First-principles data

Q: What does HSE06+D3 give for TeO2 (space group Pmc21) (remark: doubtful: two programs disagree under rev-vdW-DF2)?
A: The lattice constant b is 4.367 Å and the c lattice constant is 8.039 Å.

Task: estimate the r2SCAN result for hexagonal As2CoHfY (space group P63mc, no. 186).
Answer: cell volume per atom 18.7 Å3/atom

Task: estimate the r2SCAN result for the (001) surface plane of monoclinic Cu4La3Pt2 (space group C2/m, no. 12) (film thickness 8.0 Å).
Answer: surface energy per unit area 1.01 J m⁻²

Task: estimate the PBEsol result for monoclinic Nb2Te3 (space group P21/m, no. 11) (remark: without LO-TO splitting).
Answer: highest phonon wavenumber at q = 0 (without LO–TO splitting) 265 cm^-1

Q: What does PBEsol give for Ti substituting for Sc in Fr2RbScF6 (space group Fm-3m) (1 in 4)?
A: The calculated maximum bandgap in the neighbourhood of the Fermi energy is 5.859 eV and the calculated E_LUMO − E_HOMO is 0.000 eV.

Task: estimate the LDA result for a freestanding sheet of monoclinic BiSbSnTe4 (space group P2/m, no. 10) (number of layers: 2).
Answer: valence band maximum below the vacuum level 4.86 eV

Task: estimate the vdW-DF3-opt2 result for the (110) surface plane of cubic IrMgNiSc (space group F-43m, no. 216) (film thickness 11.0 Å).
Answer: E_vac − E_F 4.16 eV

Q: What does rVV10 give for a substitutional lanthanum impurity at the uranium site (LaU) in tetragonal Cu2Si2U (space group I4/mmm, no. 139) (on 1 of 5 sublattice sites)?
A: The DOS within ~0.4 eV of E_F is 0.884 states/eV per atom, the spin polarization around the Fermi energy is 65.20 %, the net magnetic moment of the simulation cell (spin only) is 9.819 Bohr magnetons and the maximum local spin moment is 2.126 Bohr magnetons.

Task: estimate the BEEF-vdW result for neutral scandium on the platinum site (ScPt) (site 2 of 3) in tetragonal Ga3La2Pt4Sc (space group P-4m2, no. 115) (30-atom cell, μ_i = μ_i(pure element)) (remark: doubtful: it includes the strain energy of another functional's geometry).
Answer: formation enthalpy 0.90 eV

Q: What does HSE06 give for a neutral gold monovacancy (VAu) in orthorhombic AuSr2Zn3 (space group Fmmm, no. 69) (36 atoms/cell)?
A: The DOS within ~0.4 eV of E_F is 0.527 states/eV per atom.

Q: What does PET-MAD-S 1.6 (machine-learned potential) give for monoclinic HfInN4Zr4 (space group Cm, no. 8)?
A: The S-wave velocity of the polycrystalline material is 3.021 km s⁻¹ and the Debye temperature from elastic wave velocities is 408.5 K.

Task: estimate the LDA result for tetragonal Ge2NbSb2V (space group P4mm, no. 99).
Answer: DOS within ~0.4 eV of E_F 0.382 states/eV per atom